Task: estimate the revPBE result for FeCu3 [P4/mmm] (under biaxial strain of +2.4% in the (001) plane) (remark: doubtful: it includes the strain energy of another functional's geometry).
Answer: strain energy -5.872 meV per atom

Task: estimate the DFT (PBE) result for scandia [C2/m].
Answer: average Sc-site bond length (first coordination sphere) 2.089 Å